Computed values

One impact of a neutral 50 eV Ar atom on free sheet of graphene (incident along the normal, on a line that passes 0.76 Å from C at the top and 0.86 Å from C at the top, slab at 0 K) was studied in r2SCAN molecular dynamics (remark: not checked against measurements; one trajectory, not a mean), where its kinetic energy of the transmitted Ar equals 8.47 eV, its share of its energy that the transmitted Ar keeps equals 16.9 %, its exit angle of the transmitted Ar (from the normal) equals 13 degrees and its scattering angle of the transmitted Ar (from its incident direction) equals 13 degrees.